Cr at the (10-12)[1-210] symmetric tilt grain boundary in hcp Ru, substituting for Ru 3.4 Å from the boundary plane, one solute atom per 0.69 nm²
functional: DFT-r2SCAN
remark: this method missed its lab check
E_seg vs. substitutional solute in bulk Ru (E_seg < 0: segregation favored): -0.05 eV